Calculated properties

We ran r2SCAN+rVV10 on Tl5Ag3(P2S6)2 (#15) and found that its effective mass of electrons is 1.10 m_0.

When Y2Ti2Si2C (#139) is calculated with DFT-r2SCAN, the plasma frequency ωp is 2.13 eV, the Fermi velocity vF (rms) is 2.62 ×10⁵ m/s, the ρ0 × λ is 34.1 ×10⁻¹⁶ Ω m², the smallest principal plasma frequency is 2.08 eV, the maximum plasma frequency is 2.22 eV and the resistivity–mean free path product along the best axis is 32.7 ×10⁻¹⁶ Ω m².

We ran r2SCAN+rVV10 on Na3AcSc2Te6 (#12) and found that its Bader partial charge averaged over Na sites is 0.85 e, its Bader partial charge averaged over Sc sites is 1.73 e, its Bader partial charge averaged over Ac sites is 1.89 e and its Bader partial charge averaged over Te sites is -1.32 e.

When VMoPt6 (C2/m) is calculated with DFT-r2SCAN, the Fermi-level DOS projected onto V 3d orbitals (per eV per V atom) is 0.89, the Fermi-level DOS projected onto Mo 4d orbitals (per eV per Mo atom) is 0.87 and the Fermi-level DOS projected onto Pt 5d orbitals (per eV per Pt atom) is 0.35.

We ran r2SCAN+rVV10 on C19H15NOS2 (P21) and found that its E_form is -0.04 eV/atom.

We ran DFT-r2SCAN on sanbornite (BaSi2O5) and found that its single-crystal elastic constant C11 is 100 GPa, its single-crystal elastic constant C12 is 16.7 GPa, its single-crystal elastic constant C13 is 26.6 GPa, its single-crystal elastic constant C22 is 56.7 GPa, its single-crystal elastic constant C23 is 23.5 GPa and its single-crystal elastic constant C33 is 63.1 GPa.

We ran DFT-r2SCAN on Mg3Fe2Ga (#227) and found that its Fermi-level DOS projected onto Fe 3d orbitals (per eV per Fe atom) is 0.56, its Fermi-level DOS projected onto Ga 4s orbitals (per eV per Ga atom) is 0.034 and its Fermi-level DOS projected onto Ga 4p orbitals (per eV per Ga atom) is 0.36.

When Ti4Nb2Bi (#5) is calculated with DFT-r2SCAN, the DOS at EF is 0.96 per eV per atom.

When Mg5Zn4Al4 (#87) is calculated with DFT-r2SCAN, the distance between the nearest zinc and aluminum atoms is 2.59 Å and the distance between the nearest magnesium and zinc atoms is 2.73 Å.

We ran DFT-HSE06 on C3H8MnN2O6 (Pna21) and found that its calculated smallest direct gap is 5.04 eV.

When CuInZrTe2Se (Cmcm) is calculated with r2SCAN+rVV10, the atomic volume is 25.2 Å3/atom.

We ran r2SCAN+U on Na2Cu(CO3)(SO4) (#11) and found that its calculated smallest direct gap is 2.45 eV.

When Ag2(BF4)F2 (#26) is calculated with DFT-r2SCAN, the atomic volume is 14.8 Å3/atom.

When Sn2Se3S (#31) is calculated with r2SCAN+rVV10, the band center ε_3p − E_VBM of occupied S states is -2.23 eV.

When Ba6Ni25S27 (#221) is calculated with DFT-r2SCAN, the distance between the nearest nickel and sulfur atoms is 2.19 Å and the distance between the nearest barium and sulfur atoms is 3.06 Å.

When Sr3CaZn8 (#160) is calculated with DFT-r2SCAN, the bulk modulus K is 45 GPa.